## YScAl2N4 [C2/m]
WC results
remark: doubtful: it includes the strain energy of another functional's geometry
formation energy from the elements: -1.49 eV per atom

## Ag2In2Bi [Cm, No. 8]
AM05 results
atomic volume: 22.7 Å³/atom

## LiFeZr2O6 [Pmm2, No. 25], 8 GPa
DFT-HSE06 results
calculated energy band gap: 1.61 eV

## PbIn2O4 [Cc]
DFT-PBE results
remark: doubtful
hole effective mass (harmonic mean over directions): 3.522 m_0

## ScInYGaN4 [P2/m, No. 10]
DFT (LDA) results
calculated energy band gap: 0.19 eV

## Al2PAs [R3m, No. 160]
DFT-r2SCAN results
hole effective mass (harmonic mean over directions): 0.332 m_0

## Gd3CeO4 [Amm2, No. 38], 15 GPa
DFT-r2SCAN results
magnetic moment: 3.17 μB/atom

## Ba2PbHfO6 [P4/mmm, No. 123]
DFT-r2SCAN results
shear modulus (VRH average): 87.57 GPa
modulus of elasticity (Hill average): 219.3 GPa